Task: estimate the PBEsol on r2SCAN+rVV10 geometries result for a free-standing (-111) film of 6 cation layers cut from monoclinic (P21/c) Hf0.5Zr0.5O2 (Hf and Zr in alternate planes, bare, doped with 1 Ca for Hf and 1 O vacancy per 44 Å² cell, dopants in the outermost cation layer) (remark: the same calculation in r2SCAN+rVV10 missed its lab check).
Answer: Ca segregation energy relative to the film center, negative when favorable -2.022 eV per Ca